We ran LAK on TiO2 [Pnma] (remark: doubtful: it includes the strain energy of another functional's geometry) and found that its E_form is -3.3 eV per atom. In the lab, TiO2 (rutile, P42/mnm) shows a formation enthalpy of -218 kcal/mol (298 K).

We ran PBE+D3(BJ) on MoSeTe [P63mc] and found that its calculated bandgap is 0.6 eV.

When SiTi [Cmmm, no. 65] is calculated with PBEsol, the mean density of states in a window of roughly ±0.4 eV centred on EF is 0.594 states/eV per atom.

When a freestanding sheet of CdPbTe2 [R3m, no. 160] (3 layers) is calculated with PBE0@PBE, the calculated bandgap is 1.8 eV.

When the AlN3Zr2(001) surface [I4/mmm, no. 139] (20.0 Å film) is calculated with PET-OMat-S (machine-learned potential), the surface energy γ is 1.2 J m-2.

When the (001) surface of orthorhombic LaScO3 [Pnma] (8.5 Å film) is calculated with PBEsol, the mean nearest-neighbor separation is 2.108 Å, the film thickness measured between the outermost atomic centers is 7.305 Å and the smallest interatomic separation is 1.975 Å.

We ran AM05 on C14 Laves phase Re2Y (remark: doubtful: it includes the strain energy of another functional's geometry) and found that its E_form is -0.1 eV per atom. As measured, it has a formation enthalpy of -32.45 kcal/mol (298 K).

We ran optB88-vdW on a freestanding sheet of BiSbSeTe2 [R3m, no. 160] (2 layers) and found that its calculated bandgap is 0.4 eV.

We ran PBE+D3(BJ) on C substituting for N in HfNCl [R-3m] (under +1.6% of biaxial strain in the (0001) plane (on the ordered crystal's own axes), 1 in 8) and found that its a is 3.631 Å, its unit-cell edge length c is 27.44 Å, its avg. dopant–NN distance (4 neighbors) is 2.185 Å and its atomic volume change ΔΩ/Ω0 is 0.350 %.

We ran r²SCAN+D3(BJ) on In at the Zn position (In_Zn) in MgO2Zn [P-4m2, no. 115] (1 in 8) (remark: doubtful) and found that its substitutional energy is 1.4 eV.

When the α-CNb2(100) surface [Pnma, no. 62] (5.4 Å film) is calculated with PBE, the mean density of states in a window of roughly ±0.2 eV centred on EF is 0.958 states/eV per atom.

We ran PBEsol on the CSi2(010) surface [C222_1, no. 20] (3.7 Å film) and found that its mean density of states in a window of roughly ±0.2 eV centred on EF is 0.416 states/eV per atom.

When the (100) surface of HfTiO4 [I-4m2] (7.8 Å film) is calculated with PW91, the conduction band minimum below the vacuum level is 3.9 eV.

When the (100) surface of CsTlP2S6 [Imm2] (10.6 Å film) is calculated with PBE (remark: doubtful: it includes the strain energy of another functional's geometry), the surface energy γ is 0.1 J m-2.

When the HfN4Zr3(11-20) surface [P-6m2, no. 187] (6.3 Å film) is calculated with PBEsol, the mean nearest-neighbor separation is 2.134 Å, the film thickness measured between the outermost atomic centers is 4.644 Å and the smallest interatomic separation is 2.060 Å.

We ran AM05 on N substituting for O (next to 1 Ge and 2 Si) in GeSiO4 [Cmmm] (under +2% of biaxial strain in the (001) plane ({001} on the underlying tetragonal axes), 25% N) and found that its total magnetic moment per cell is 0.994 Bohr magnetons and its highest spin magnetic moment among all atomic sites is 0.809 Bohr magnetons.

We ran PBEsol+D3 on a freestanding sheet of InSe [R3m, no. 160] (2 layers) and found that its me* is 0.14 mₑ.

When the Al2Ga(100) surface [C2/m, no. 12] (21.1 Å film) is calculated with SevenNet-l3i5 (machine-learned potential), the surface energy γ is 0.4 J m-2.

When VMoCoNi3 [C2] is calculated with PET-OMat-S (machine-learned potential), the Hill-averaged shear modulus GH is 86.16 GPa, the Hill-averaged Young's modulus is 227.9 GPa, the frequency of the highest optical mode at Γ in the computed cell is 279.1 cm⁻¹, the excess enthalpy over a mechanical mixture of C2/m VMoNi4 and C2/m VMoCo4 is 5.608 meV per atom, the Poisson's ratio (Hill) is 0.323 and the polycrystalline longitudinal elastic wave velocity vl is 6.061 km s⁻¹.

We ran MACE-MPA-0 (machine-learned potential) on a neutral Sn-on-Pt antisite defect (Sn_Pt) in PtS2Se2Sn [P3m1, no. 156] (24-atom cell, from the pure elements) (remark: doubtful: it includes the strain energy of another functional's geometry) and found that its formation energy E_f is 0.3 eV.

When Ge at the Al position (Ge_Al) in AgAlSb2Te5 [P3m1, no. 156] (1 in 4) is calculated with SevenNet-l3i5 (machine-learned potential) (remark: doubtful: it includes the strain energy of another functional's geometry), the substitutional energy is 0.5 eV.

When the ClTeY(11-20) surface [P6_3mc, no. 186] (4.2 Å film) is calculated with r²SCAN, the mean nearest-neighbor separation is 2.703 Å, the film thickness measured between the outermost atomic centers is 2.953 Å and the smallest interatomic separation is 2.617 Å.

We ran PET-OMat-S (machine-learned potential) on the AsLiSe2(010) surface [Cc, no. 9] (5.4 Å film) and found that its surface energy γ is 0.1 J m-2.

We ran HSE06 on As at the Se position (As_Se) (site 3 of 3) in SSe3W2 [P3m1, no. 156] (8.33% As) and found that its calculated largest energy gap near the Fermi level is 1.005 eV and its calculated energy separation between the highest filled and lowest empty states is 0.000 eV.